First-principles data

r²SCAN gives palladium pyrophosphate (Pd2P2O7) (C2/c, monoclinic) (at T = 300 K) a κ_lat (a axis) of 9.2 W/mK, a lattice thermal conductivity κl in the b direction of 5.9 W/mK and a κ_lat (c axis) of 6.1 W/mK. r²SCAN predicts that CuMnIn4S8 (R3m, rhombohedral) (at T = 300 K) (remark: metallic, and in good metals electrons carry most of the heat; the lattice part leaves out scattering by electrons, so may be too high) has a κ_lat (a axis) of 3.5 W/mK, a lattice thermal conductivity κl in the b direction of 3.5 W/mK and a κ_lat (c axis) of 3.2 W/mK. r²SCAN predicts that GeSiO4 (I-4, tetragonal) (at T = 300 K) has a κ_lat (a axis) of 14 W/mK, a lattice thermal conductivity κl in the b direction of 14 W/mK and a κ_lat (c axis) of 9.0 W/mK. r²SCAN predicts that TiCr5Ga2 (P-4m2, tetragonal) (at T = 300 K) (remark: metallic, and in good metals electrons carry most of the heat; the lattice part leaves out scattering by electrons, so may be too high) has a lattice thermal conductivity κL of 13 W/mK, a lattice thermal conductivity without isotope scattering of 13 W/mK, a lattice contribution to the thermal conductivity with 100 nm grains of 9.6 W/mK, a lattice thermal diffusivity αL of 4.7 mm²/s, a CV of 2.68 MJ/(m³ K) and a specific-heat-weighted anharmonic phonon linewidth in percent of frequency of 0.37. r2SCAN+U gives Ba3MnHf2O9 (P-3m1) (at 600 K) a lattice thermal conductivity κL of 4.0 W/mK, a lattice thermal conductivity without isotope scattering of 4.0 W/mK, a lattice contribution to the thermal conductivity with 100 nm grains of 3.0 W/mK, a lattice thermal diffusivity αL of 1.4 mm²/s, a CV of 2.89 MJ/(m³ K) and a specific-heat-weighted anharmonic phonon linewidth in percent of frequency of 3.3. r²SCAN gives CeScS3 (Pnma, orthorhombic) (at T = 300 K) a lattice thermal conductivity κL of 2.3 W/mK, a lattice thermal conductivity without isotope scattering of 2.3 W/mK, a lattice contribution to the thermal conductivity with 100 nm grains of 1.7 W/mK, a lattice thermal diffusivity αL of 1.3 mm²/s, a CV of 1.69 MJ/(m³ K) and a specific-heat-weighted anharmonic phonon linewidth in percent of frequency of 2.1. r²SCAN predicts that Mg3SiO4F2 (Pnma) (at 300 K) has a lattice thermal conductivity κL of 9.3 W/mK, a lattice thermal conductivity without isotope scattering of 9.4 W/mK, a lattice contribution to the thermal conductivity with 100 nm grains of 6.4 W/mK, a lattice thermal diffusivity αL of 3.3 mm²/s, a CV of 2.81 MJ/(m³ K) and a specific-heat-weighted anharmonic phonon linewidth in percent of frequency of 1.3. r²SCAN predicts that CaTa2O3(PO4)2 (C2/c, monoclinic) (at T = 300 K) has a lattice thermal conductivity κL of 3.0 W/mK, a lattice thermal conductivity without isotope scattering of 3.0 W/mK, a lattice contribution to the thermal conductivity with 100 nm grains of 2.3 W/mK, a lattice thermal diffusivity αL of 1.4 mm²/s, a CV of 2.15 MJ/(m³ K) and a specific-heat-weighted anharmonic phonon linewidth in percent of frequency of 2.3. r²SCAN predicts that Mg2CoCr3S8 (R-3m, rhombohedral) (at T = 300 K) has a κ_lat (a axis) of 20 W/mK, a lattice thermal conductivity κl in the b direction of 20 W/mK and a κ_lat (c axis) of 21 W/mK. r²SCAN predicts that ScCrS3 (R-3, rhombohedral) (at T = 300 K) has a lattice thermal conductivity κL of 9.4 W/mK, a lattice thermal conductivity without isotope scattering of 9.5 W/mK, a lattice contribution to the thermal conductivity with 100 nm grains of 5.7 W/mK, a lattice thermal diffusivity αL of 4.9 mm²/s, a CV of 1.93 MJ/(m³ K) and a specific-heat-weighted anharmonic phonon linewidth in percent of frequency of 0.87. r2SCAN+U predicts that Mg2MnTaO6 (P1, triclinic) (at T = 300 K) has a κ_lat (a axis) of 7.5 W/mK, a lattice thermal conductivity κl in the b direction of 7.2 W/mK and a κ_lat (c axis) of 8.3 W/mK. r2SCAN+rVV10 gives Ba2TeSe (R-3m) (at 600 K) a κ_lat (a axis) of 2.4 W/mK, a lattice thermal conductivity κl in the b direction of 2.4 W/mK and a κ_lat (c axis) of 2.8 W/mK.